Simulation summary

- rhombohedral Li$_{2}$TaNbO$_{6}$ (space group R3), (0001) plane strained biaxially by +1.6%: LAK orientationally averaged effective hole mass (harmonic average) 2.145 mₑ, strain energy 3.054 meV atom⁻¹, avg. in-plane stress (+ = tension) 3.451 GPa
- monoclinic MgZnO$_{2}$ (space group Cm), external pressure of 3 GPa: DFT-PBEsol orientationally averaged effective hole mass (harmonic average) 0.855 mₑ
- GeTe, ultrathin sheet, -3% in-plane biaxial strain: RPBE orientationally averaged effective hole mass (harmonic average) 0.098 mₑ, strain energy 13.27 meV atom⁻¹, average in-plane stress σ$_{2D}$ (+ tensile, − compressive) -1.501 N/m
- tetragonal Ca$_{2}$HfZrO$_{6}$ (space group P4/mmm): DFT-PBEsol (remark: doubtful) orientationally averaged effective hole mass (harmonic average) 1.262 mₑ